Calculations on a Zn atom (neighbours O at 1.94, 1.97, 2.09 and 2.49 Å; nearest metal In at 2.92 Å; 2.02 Å from the defect) at an O vacancy (charge +1; the missing O was bonded to 1 In, 1 Ga and 1 Zn; nearest metals Ga at 1.7 Å, Zn at 2.0 Å, In at 2.5 Å, Ga at 3.1 Å and In at 3.5 Å) in amorphous In-Ga-Zn oxide (In:Ga:Zn = 1:3:2) with HSE06 on r2SCAN geometries (remark: not checked against measurements; a learned potential made the glass; the isotropic part lacks core polarization; this form is never the stable one in HSE06) yield an isotropic HFCC of ⁶⁷Zn of 98.0 MHz, a smallest-magnitude principal value of the ⁶⁷Zn hyperfine tensor of 90.0 MHz, a principal value of A(⁶⁷Zn) with the second-largest magnitude of 93.0 MHz and a ⁶⁷Zn hyperfine principal value (largest in magnitude) of 113 MHz.

With r2SCAN meta-GGA, we obtain for a Zn atom (neighbours O at 1.95, 1.97 and 2.04 Å; nearest metal Zn at 2.82 Å; 1.81 Å from the defect) with the most spin in its sphere at an O vacancy (charge +1; the missing O was bonded to 2 In and 2 Zn; nearest metals Zn at 1.8 Å, Zn at 1.9 Å, In at 2.2 Å, In at 2.6 Å and Ga at 3.3 Å) in amorphous indium gallium zinc oxide with an atomic ratio of In:Ga:Zn = 2:1:2 (remark: not checked against measurements; a learned potential made the glass; it may ionize in a larger cell; the isotropic part lacks core polarization; this form is never the stable one in HSE06) an isotropic HFCC of ⁶⁷Zn of 226 MHz, a smallest-magnitude principal value of the ⁶⁷Zn hyperfine tensor of 216 MHz, a principal value of A(⁶⁷Zn) with the second-largest magnitude of 219 MHz and a ⁶⁷Zn hyperfine principal value (largest in magnitude) of 242 MHz.

With HSE06 on r2SCAN geometries, we obtain for a Zn atom (neighbours O at 1.89, 1.92 and 2.11 Å; nearest metal Ga at 3.00 Å; 2.21 Å from the defect) at an O vacancy holding one H (charge 0; as H on metal; the missing O was bonded to 2 Ga and 1 Zn; nearest metals Ga at 1.7 Å, Ga at 2.0 Å, Zn at 2.2 Å, Ga at 3.3 Å and Ga at 3.3 Å) in amorphous indium gallium zinc oxide with an atomic ratio of In:Ga:Zn = 1:4:1 (remark: not checked against measurements; a learned potential made the glass; it may ionize in a larger cell; the isotropic part lacks core polarization; this form is never the stable one in HSE06) an isotropic HFCC of ⁶⁷Zn of 77.7 MHz, a smallest-magnitude principal value of the ⁶⁷Zn hyperfine tensor of 72.0 MHz, a principal value of A(⁶⁷Zn) with the second-largest magnitude of 76.3 MHz and a ⁶⁷Zn hyperfine principal value (largest in magnitude) of 84.8 MHz.

With HSE06 on r2SCAN geometries, we obtain for a Zn atom (neighbours O at 1.93, 1.95, 1.98 and 2.36 Å; H at 1.78 Å; nearest metal Zn at 2.69 Å; 1.78 Å from the defect) at interstitial H (charge 0; as H on metal; nearest metals Zn at 1.7 Å, Zn at 1.8 Å, Zn at 2.1 Å, Zn at 3.5 Å and Ga at 3.5 Å) in amorphous In-Ga-Zn oxide (In:Ga:Zn = 2:1:3) (remark: a learned potential made the glass; the structure isn't a minimum in HSE06; the isotropic part lacks core polarization; this form is never the stable one in HSE06) an isotropic HFCC of ⁶⁷Zn of -51.3 MHz, a smallest-magnitude principal value of the ⁶⁷Zn hyperfine tensor of -40.6 MHz, a principal value of A(⁶⁷Zn) with the second-largest magnitude of -51.8 MHz and a ⁶⁷Zn hyperfine principal value (largest in magnitude) of -61.5 MHz.

With HSE06 on r2SCAN geometries, we obtain for a Zn atom (neighbours O at 1.94, 1.99, 2.01 and 2.02 Å; nearest metal Zn at 2.92 Å; 2.48 Å from the defect) at interstitial H (charge 0; as H on metal; nearest metals Zn at 1.8 Å, Zn at 1.8 Å, Zn at 2.5 Å, Zn at 2.6 Å and Ga at 2.8 Å) in amorphous InGaZnO4 of low density (5.53 g/cm³) (remark: a learned potential made the glass; the structure isn't a minimum in HSE06; the isotropic part lacks core polarization; this form is never the stable one in HSE06) an isotropic HFCC of ⁶⁷Zn of -7.5 MHz, a smallest-magnitude principal value of the ⁶⁷Zn hyperfine tensor of -6.8 MHz, a principal value of A(⁶⁷Zn) with the second-largest magnitude of -7.5 MHz and a ⁶⁷Zn hyperfine principal value (largest in magnitude) of -8.2 MHz.

With HSE06 on r2SCAN geometries, we obtain for a Zn atom (neighbours O at 1.89, 2.07 and 2.10 Å; nearest metal Ga at 2.79 Å; 1.72 Å from the defect) at an O vacancy (charge +1; the missing O was bonded to 1 Ga and 2 Zn; nearest metals Zn at 1.7 Å, Ga at 1.7 Å, Zn at 2.3 Å, Zn at 2.6 Å and Ga at 3.3 Å) in amorphous indium gallium zinc oxide with an atomic ratio of In:Ga:Zn = 1:3:6 (remark: not checked against measurements; a learned potential made the glass; the isotropic part lacks core polarization; this form is never the stable one in HSE06) an isotropic HFCC of ⁶⁷Zn of 207 MHz, a smallest-magnitude principal value of the ⁶⁷Zn hyperfine tensor of 196 MHz, a principal value of A(⁶⁷Zn) with the second-largest magnitude of 200 MHz and a ⁶⁷Zn hyperfine principal value (largest in magnitude) of 224 MHz.

With HSE06 on r2SCAN geometries, we obtain for a Zn atom (neighbours O at 1.89, 1.98, 2.03 and 2.06 Å; H at 1.98 Å; nearest metal Zn at 2.95 Å; 1.98 Å from the defect) at interstitial H (charge 0; as H on metal; nearest metals Zn at 1.8 Å, Zn at 2.0 Å, In at 2.3 Å, In at 3.0 Å and Zn at 3.1 Å) in amorphous InZnO_x (In/Zn = 1/3) (remark: a learned potential made the glass; the structure isn't a minimum in HSE06; the isotropic part lacks core polarization; this form is never the stable one in HSE06) an isotropic HFCC of ⁶⁷Zn of -33.6 MHz, a smallest-magnitude principal value of the ⁶⁷Zn hyperfine tensor of -26.7 MHz, a principal value of A(⁶⁷Zn) with the second-largest magnitude of -34.8 MHz and a ⁶⁷Zn hyperfine principal value (largest in magnitude) of -39.4 MHz.

Calculations on a Zn atom (neighbours O at 1.93, 1.95 and 1.99 Å; nearest metal Zn at 2.89 Å; 1.93 Å from the defect) at an O vacancy (charge +1; the missing O was bonded to 4 Zn; nearest metals Zn at 1.8 Å, Zn at 1.9 Å, Zn at 2.0 Å, Zn at 2.3 Å and Ga at 3.5 Å) in amorphous indium gallium zinc oxide with an atomic ratio of In:Ga:Zn = 1:1:4 with HSE06 on r2SCAN geometries (remark: not checked against measurements; a learned potential made the glass; the isotropic part lacks core polarization; this form is never the stable one in HSE06) yield an isotropic HFCC of ⁶⁷Zn of 96.0 MHz, a smallest-magnitude principal value of the ⁶⁷Zn hyperfine tensor of 88.0 MHz, a principal value of A(⁶⁷Zn) with the second-largest magnitude of 90.0 MHz and a ⁶⁷Zn hyperfine principal value (largest in magnitude) of 111 MHz.

Calculations on a Zn atom (neighbours O at 1.93, 1.93 and 1.93 Å; nearest metal In at 2.95 Å; 1.82 Å from the defect) at an O vacancy (charge +1; the missing O was bonded to 3 In and 1 Zn; nearest metals Zn at 1.8 Å, In at 2.1 Å, In at 2.1 Å, In at 2.9 Å and In at 3.1 Å) in amorphous InZnO_x (In/Zn = 1/1) with LAK on r2SCAN geometries (remark: not checked against measurements; a learned potential made the glass; it may ionize in a larger cell; the isotropic part lacks core polarization; this form is never the stable one in HSE06) yield an isotropic HFCC of ⁶⁷Zn of 136 MHz, a smallest-magnitude principal value of the ⁶⁷Zn hyperfine tensor of 125 MHz, a principal value of A(⁶⁷Zn) with the second-largest magnitude of 128 MHz and a ⁶⁷Zn hyperfine principal value (largest in magnitude) of 155 MHz.

Calculations on a Zn atom (neighbours O at 1.92, 1.95 and 2.01 Å; nearest metal Ga at 2.85 Å; 1.58 Å from the defect) at an O vacancy (charge +1; the missing O was bonded to 2 Ga and 1 Zn; nearest metals Zn at 1.6 Å, Ga at 1.7 Å, Ga at 3.1 Å, Ga at 3.3 Å and Ga at 3.3 Å) in amorphous GaZnO_x (Ga/Zn = 2/1) with HSE06 on r2SCAN geometries (remark: not checked against measurements; a learned potential made the glass; the isotropic part lacks core polarization; this form is never the stable one in HSE06) yield an isotropic HFCC of ⁶⁷Zn of 306 MHz, a smallest-magnitude principal value of the ⁶⁷Zn hyperfine tensor of 294 MHz, a principal value of A(⁶⁷Zn) with the second-largest magnitude of 295 MHz and a ⁶⁷Zn hyperfine principal value (largest in magnitude) of 328 MHz.

Calculations on a Zn atom (neighbours O at 1.93, 2.03 and 2.09 Å; nearest metal Zn at 2.76 Å; 1.88 Å from the defect) with the most spin in its sphere at an O vacancy (charge +1; the missing O was bonded to 4 Zn; nearest metals Zn at 1.9 Å, Zn at 1.9 Å, Zn at 2.1 Å, Zn at 2.8 Å and Ga at 3.3 Å) in amorphous Ga-Zn oxide (Ga:Zn = 1:1) with LAK on r2SCAN geometries (remark: not checked against measurements; a learned potential made the glass; the isotropic part lacks core polarization; this form is never the stable one in HSE06) yield an isotropic HFCC of ⁶⁷Zn of 324 MHz, a smallest-magnitude principal value of the ⁶⁷Zn hyperfine tensor of 313 MHz, a principal value of A(⁶⁷Zn) with the second-largest magnitude of 318 MHz and a ⁶⁷Zn hyperfine principal value (largest in magnitude) of 341 MHz.

Calculations on a Zn atom (neighbours O at 1.93, 1.94, 1.96 and 1.97 Å; nearest metal Zn at 2.78 Å; 4.0 Å from the defect) at an O vacancy (charge +1; the missing O was bonded to 1 Ga and 3 Zn; nearest metals Zn at 2.0 Å, Zn at 2.1 Å, Zn at 2.3 Å, Zn at 3.0 Å and Ga at 3.0 Å) in amorphous Ga-Zn oxide (Ga:Zn = 1:2) with r2SCAN meta-GGA (remark: not checked against measurements; a learned potential made the glass; the isotropic part lacks core polarization; this form is never the stable one in HSE06) yield an isotropic HFCC of ⁶⁷Zn of -9.0 MHz, a smallest-magnitude principal value of the ⁶⁷Zn hyperfine tensor of -8.5 MHz, a principal value of A(⁶⁷Zn) with the second-largest magnitude of -8.9 MHz and a ⁶⁷Zn hyperfine principal value (largest in magnitude) of -9.5 MHz.

Calculations on a Zn atom (neighbours O at 1.93, 1.96 and 2.06 Å; nearest metal Ga at 2.71 Å; 1.96 Å from the defect) at an O vacancy holding one H (charge 0; as H on metal; the missing O was bonded to 1 Ga and 3 Zn; nearest metals Ga at 1.6 Å, Zn at 2.0 Å, Zn at 2.1 Å, Zn at 2.8 Å and Ga at 3.2 Å) in amorphous GaZnO_x (Ga/Zn = 1/5) with HSE06 on r2SCAN geometries (remark: not checked against measurements; a learned potential made the glass; the isotropic part lacks core polarization; this form is never the stable one in HSE06) yield an isotropic HFCC of ⁶⁷Zn of 295 MHz, a smallest-magnitude principal value of the ⁶⁷Zn hyperfine tensor of 284 MHz, a principal value of A(⁶⁷Zn) with the second-largest magnitude of 286 MHz and a ⁶⁷Zn hyperfine principal value (largest in magnitude) of 315 MHz.

Calculations on a Zn atom (neighbours O at 1.95, 1.99, 2.04 and 2.44 Å; nearest metal Zn at 2.97 Å; 1.84 Å from the defect) at an O vacancy (charge +1; the missing O was bonded to 4 Zn; nearest metals Zn at 1.8 Å, Zn at 1.8 Å, Zn at 1.9 Å, Zn at 2.1 Å and Ga at 3.4 Å) in amorphous indium gallium zinc oxide with an atomic ratio of In:Ga:Zn = 5:1:6 with r2SCAN meta-GGA (remark: not checked against measurements; a learned potential made the glass; it may ionize in a larger cell; the isotropic part lacks core polarization; this form is never the stable one in HSE06) yield an isotropic HFCC of ⁶⁷Zn of 140 MHz, a smallest-magnitude principal value of the ⁶⁷Zn hyperfine tensor of 133 MHz, a principal value of A(⁶⁷Zn) with the second-largest magnitude of 134 MHz and a ⁶⁷Zn hyperfine principal value (largest in magnitude) of 152 MHz.

Calculations on a Zn atom (neighbours O at 1.95, 1.95 and 2.14 Å; nearest metal In at 2.77 Å; 1.69 Å from the defect) with the most spin in its sphere at an O vacancy (charge +1; the missing O was bonded to 1 In, 1 Ga and 1 Zn; nearest metals Zn at 1.7 Å, Ga at 2.0 Å, In at 2.2 Å, Ga at 2.8 Å and Zn at 3.5 Å) in amorphous indium gallium zinc oxide with an atomic ratio of In:Ga:Zn = 2:1:1 with HSE06 on r2SCAN geometries (remark: not checked against measurements; a learned potential made the glass; it may ionize in a larger cell; the isotropic part lacks core polarization; this form is never the stable one in HSE06) yield an isotropic HFCC of ⁶⁷Zn of 473 MHz, a smallest-magnitude principal value of the ⁶⁷Zn hyperfine tensor of 461 MHz, a principal value of A(⁶⁷Zn) with the second-largest magnitude of 462 MHz and a ⁶⁷Zn hyperfine principal value (largest in magnitude) of 497 MHz.

With HSE06 on r2SCAN geometries, we obtain for a Zn atom (neighbours O at 1.94, 1.98, 2.17 and 2.26 Å; nearest metal Ga at 2.72 Å; 2.15 Å from the defect) at an O vacancy (charge +1; the missing O was bonded to 1 In, 1 Ga and 2 Zn; nearest metals Zn at 2.2 Å, Ga at 2.3 Å, In at 2.5 Å, Zn at 2.7 Å and Zn at 2.9 Å) in amorphous indium gallium zinc oxide with an atomic ratio of In:Ga:Zn = 1:1:2 (remark: not checked against measurements; a learned potential made the glass; the isotropic part lacks core polarization; this form is never the stable one in HSE06) an isotropic HFCC of ⁶⁷Zn of 118 MHz, a smallest-magnitude principal value of the ⁶⁷Zn hyperfine tensor of 108 MHz, a principal value of A(⁶⁷Zn) with the second-largest magnitude of 115 MHz and a ⁶⁷Zn hyperfine principal value (largest in magnitude) of 130 MHz.